First-principles data

Task: estimate the binary-encounter-Bethe (BEB) theory on Hartree-Fock orbitals with an ωB97M-V threshold result for gaseous Ni(C2H4)(CO)2 (name: dicarbonyl(ethylene)nickel) (remark: not checked against measurements; its ionization threshold is unsure; Hartree-Fock's electronic state may differ from DFT's).
Answer: peak total electron-impact ionization cross section 12.8 Å² and electron energy at the peak of the ionization cross section 100 eV

Task: estimate the binary-encounter-Bethe (BEB) theory on Hartree-Fock orbitals with an ωB97M-V threshold result for gaseous SiCpMe (name: (cyclopentadienyl)(methyl)silicon) (remark: not checked against measurements).
Answer: peak total electron-impact ionization cross section 17.7 Å² and electron energy at the peak of the ionization cross section 67 eV